4H-AlN (P63mc), Co on Al's site, site 2b at 1/3 2/3 0.25 by HSE -> transition level above valence band (+1/0) 0.69 eV, transition level below conduction band (+1/0) 4.61 eV, transition level above valence band (0/-1) 2.10 eV, transition level below conduction band (0/-1) 3.21 eV
C$_{16}$H$_{16}$O$_5$S (P$\bar{1}$), chlorine incorporated on the oxygen sublattice, Wyckoff position 2i (0.1, 0.23, 0.45), chemical potentials set by the decomposition products by r2SCAN+rVV10 with HSE06 band edges (remark: further charges may be stable) -> formation energy with Fermi level in mid gap 1.04 eV